Task: estimate the DFT-r2SCAN result for CrNi2Rh5 (I4/mmm, tetragonal).
Answer: electron occupation of the 3d subshell per chromium atom 4.9, band center ε_3d − EF of occupied Cr states -2.38 eV, electron occupation of the 3d subshell per nickel atom 8.7, band center ε_3d − EF of occupied Ni states -2.22 eV, electron occupation of the 4d subshell per rhodium atom 8.2 and band center ε_4d − EF of occupied Rh states -3.09 eV

Task: estimate the DFT-r2SCAN result for Y3Pt2Zn (P4/mmm, tetragonal).
Answer: electron occupation of the 4d subshell per yttrium atom 2.2, band center ε_4d − EF of occupied Y states -2.60 eV, electron occupation of the 5d subshell per platinum atom 9.0, band center ε_5d − EF of occupied Pt states -3.49 eV, electron occupation of the 3d subshell per zinc atom 9.9 and band center ε_3d − EF of occupied Zn states -7.37 eV

Task: estimate the DFT-r2SCAN result for CuPdRhS4 (Imma, orthorhombic).
Answer: electron occupation of the 3d subshell per copper atom 9.6, VBM-referenced center of mass of the occupied Cu 3d partial DOS -2.29 eV, electron occupation of the 4d subshell per palladium atom 8.5, VBM-referenced center of mass of the occupied Pd 4d partial DOS -4.18 eV, electron occupation of the 4d subshell per rhodium atom 7.8 and VBM-referenced center of mass of the occupied Rh 4d partial DOS -2.76 eV

Q: What does DFT-r2SCAN give for Ti2Nb3Cu2 (C2/m)?
A: The electron occupation of the 3d subshell per titanium atom is 2.9, the band center ε_3d − EF of occupied Ti states is -1.44 eV, the electron occupation of the 4d subshell per niobium atom is 4.4, the band center ε_4d − EF of occupied Nb states is -1.76 eV, the electron occupation of the 3d subshell per copper atom is 9.6 and the band center ε_3d − EF of occupied Cu states is -3.39 eV.

Q: What does DFT-r2SCAN give for Hf10VSnSb4 (I422, tetragonal)?
A: The electron occupation of the 5d subshell per hafnium atom is 3.2, the band center ε_5d − EF of occupied Hf states is -1.94 eV, the electron occupation of the 3d subshell per vanadium atom is 3.8, the band center ε_3d − EF of occupied V states is -1.49 eV, the electron occupation of the 5s subshell per tin atom is 1.2 and the band center ε_5s − EF of occupied Sn states is -8.63 eV.

Q: What does DFT-r2SCAN give for La2ScZrAs4 (P2/m, monoclinic)?
A: The electron occupation of the 4s subshell per arsenic atom is 1.5, the band center ε_4s − EF of occupied As states is -10.77 eV, the electron occupation of the 4p subshell per arsenic atom is 3.8 and the band center ε_4p − EF of occupied As states is -2.80 eV.

Q: What does r2SCAN+rVV10 give for C18H15BrO3 (P-1, triclinic)?
A: The electron occupation of the 4p subshell per bromine atom is 5.0 and the VBM-referenced center of mass of the occupied Br 4p partial DOS is -1.91 eV.

Q: What does r2SCAN+U give for AgCu4(PO4)3 (C2/c, monoclinic)?
A: The electron occupation of the 4d subshell per silver atom is 10, the VBM-referenced center of mass of the occupied Ag 4d partial DOS is -1.00 eV, the electron occupation of the 3d subshell per copper atom is 9.2, the VBM-referenced center of mass of the occupied Cu 3d partial DOS is -3.87 eV, the electron occupation of the 3p subshell per phosphorus atom is 1.1 and the VBM-referenced center of mass of the occupied P 3p partial DOS is -6.00 eV.

Q: What does r2SCAN+U give for RbBa2Cr2F11 (I4/mmm, tetragonal)?
A: The electron occupation of the 4p subshell per rubidium atom is 6.0, the VBM-referenced center of mass of the occupied Rb 4p partial DOS is -8.58 eV, the electron occupation of the 5p subshell per barium atom is 5.9, the VBM-referenced center of mass of the occupied Ba 5p partial DOS is -10.50 eV, the electron occupation of the 3d subshell per chromium atom is 3.9 and the VBM-referenced center of mass of the occupied Cr 3d partial DOS is -2.00 eV.

Q: What does DFT-r2SCAN give for Y2MgHfN (P4/mmm, tetragonal)?
A: The electron occupation of the 4d subshell per yttrium atom is 2.2, the band center ε_4d − EF of occupied Y states is -1.59 eV, the electron occupation of the 5d subshell per hafnium atom is 2.8, the band center ε_5d − EF of occupied Hf states is -1.85 eV, the electron occupation of the 2p subshell per nitrogen atom is 4.1 and the band center ε_2p − EF of occupied N states is -4.24 eV.

Task: estimate the r2SCAN+rVV10 result for In3ZrF7 (P1, triclinic).
Answer: electron occupation of the 2p subshell per fluorine atom 5.5 and VBM-referenced center of mass of the occupied F 2p partial DOS -5.40 eV

Task: estimate the DFT-r2SCAN result for Sr2ZnScO5 (Cmc21).
Answer: electron occupation of the 3d subshell per zinc atom 9.9, band center ε_3d − EF of occupied Zn states -4.86 eV, electron occupation of the 3d subshell per scandium atom 1.2, band center ε_3d − EF of occupied Sc states -1.95 eV, electron occupation of the 2p subshell per oxygen atom 5.2 and band center ε_2p − EF of occupied O states -1.51 eV